Benchmark for VGe2 (P6222)

Lattice constant c
- calculated, GGA-PBEsol: 6.557 Å
- calculated, r²SCAN: 6.563 Å
- lab: 6.634 Å (C40 (CrSi2 type), metastable, synthesized at high pressure, X-ray powder diffraction)

Lattice constant a
- calculated, GGA-PBEsol: 4.758 Å
- calculated, r²SCAN: 4.778 Å
- lab: 4.806 Å (C40 (CrSi2 type), metastable, synthesized at high pressure, X-ray powder diffraction)